Within r²SCAN, Ga4B2As5Sb (P3m1) is found to have a G_H of 50.73 GPa, a Young's modulus (Voigt–Reuss–Hill average) of 125.2 GPa, an elastic modulus C11 of 144.3 GPa, an elastic modulus C12 of 44.78 GPa, an elastic modulus C13 of 35.65 GPa and an elastic modulus C33 of 189.9 GPa.
Cd₂Zr₅C₃ (R3̄m) was studied in LDA, where its formation energy per atom equals -0.69 eV/atom.
Within r²SCAN, Sr₂Nb₂O₇ (strontium pyroniobate) (Cmc2₁) ((001) biaxial strain, ε = -1.5%) is found to have an E(ε) − E(0) of 4.060 meV atom⁻¹ and an average in-plane stress (tensile positive) of -2.846 GPa.
Within r²SCAN, Co₅Si₃ (Cmmm) is found to have a formation energy per atom of -0.36 eV/atom.